Calculated properties

[r2SCAN+rVV10] Sc3Ge4 (Cmcm, orthorhombic), neutral Ge-on-Sc antisite defect (GeSc) (8-fold site), in the scandium-rich limit, using a cell of 42 atoms: formation energy = 5.2 eV
[vdW-DF2] PtIr3Zr2Si4 (P-4m2, tetragonal), neutral Zr-on-Ir antisite defect (ZrIr) (4-fold site), relative to the pure elements, supercell of 40 atoms (remark: doubtful: it includes the strain energy of another functional's geometry): formation energy = 2.0 eV
[r2SCAN meta-GGA] SiGe (R3), neutral Ge vacancy (site 1 of 4), 48-atom cell, Si-rich: formation energy = 4.0 eV
[PET-MAD-S 1.6 (machine-learned potential)] Ag3Mg4 (R-3, rhombohedral), neutral Mg vacancy (VMg) (next to 7 Ag and 7 Mg), in the silver-rich limit, using a cell of 28 atoms: formation energy = -0.2 eV
[PET-MAD-S 1.6 (machine-learned potential)] SnAl3Ga2Ba5 (P-6m2, hexagonal), neutral Ga-on-Sn antisite defect (GaSn), relative to the pure elements, supercell of 44 atoms: formation energy = 1.4 eV
[rVV10] AuSb2F12 (P-1, triclinic), neutral Cu interstitial (Cu_i), relative to the pure elements, supercell of 30 atoms (remark: doubtful: a missing or small moment may come from starting with too little spin, or none): formation energy = -0.9 eV
[r2SCAN+SOC] Al10CuMo (P-1, triclinic), neutral Al vacancy (VAl) (next to 10 Al, 1 Cu and 1 Mo), relative to the pure elements, supercell of 36 atoms (remark: doubtful: it includes the strain energy of another functional's geometry): formation energy = 0.4 eV
[DFT (PBEsol)] K2PdF6 (P-3m1), neutral Pd interstitial, 27-atom cell, from the pure elements: formation energy = 2.2 eV
[r2SCAN+SOC] Nb3TaC2N2 (P-6m2, hexagonal), neutral Ta vacancy (VTa), relative to the pure elements, supercell of 32 atoms: formation energy = 4.2 eV
[HSE06 hybrid DFT] Ga3Al3PAs5 (Pm), neutral Al interstitial, 24-atom cell, from the pure elements (remark: doubtful: it includes the strain energy of another functional's geometry): formation energy = 3.3 eV
[PET-OMAD-S (machine-learned potential)] In3Sc10Sb3 (P-62m, hexagonal), neutral In vacancy (VIn), relative to the pure elements, supercell of 32 atoms: formation energy = 2.5 eV
[HSE06 hybrid DFT] In3SbSe2 (I4/mmm, tetragonal), neutral Sb vacancy (VSb), relative to the pure elements, supercell of 30 atoms (remark: doubtful: it includes the strain energy of another functional's geometry): formation energy = 0.9 eV